Within r²SCAN, Ca4Fe2O7 in Cmce is found to have a ρ_calc of 3.91 g/cc, an energy relative to competing phases of 42 meV atom⁻¹ and a cohesive energy of 5.51 eV/atom.
spinel magnesium chromite was studied in r²SCAN, where its ρ_calc equals 4.42 g/cc, its energy relative to competing phases equals -48 meV atom⁻¹ and its cohesive energy equals 5.50 eV/atom. In experiments on it, the density is 4.39 g/cm³ (293 K).
Within r²SCAN, N4O2Zr9 in #12 is found to have a ρ_calc of 6.94 g/cc, an energy relative to competing phases of 114 meV atom⁻¹, a cohesive energy of 6.82 eV/atom and a DOS at EF of 0.58 per eV per atom.
Within r²SCAN, silver zinc diphosphate in #136 is found to have a ρ_calc of 4.81 g/cc, an energy relative to competing phases of 19 meV atom⁻¹ and a cohesive energy of 4.58 eV/atom.
Within r²SCAN, RuTh2 in #140 (no spin) is found to have a ρ_calc of 12.28 g/cc, a cohesive energy of 6.40 eV/atom and a DOS at EF of 0.905 per eV per atom.
AgBi3 in Imm2 was studied in r2SCAN+D4, where its ρ_calc equals 10.53 g/cc, its energy relative to competing phases equals 172 meV atom⁻¹ and its DOS at EF equals 0.43 per eV per atom.
Within r²SCAN, Cu2Na2Se4Th in #12 is found to have a ρ_calc of 5.69 g/cc, an energy relative to competing phases of 25 meV atom⁻¹ and a cohesive energy of 4.10 eV/atom.
Within r²SCAN, Hf15O32Ta in #1 is found to have a ρ_calc of 10.13 g/cc, an energy relative to competing phases of 15 meV atom⁻¹ and a cohesive energy of 7.78 eV/atom.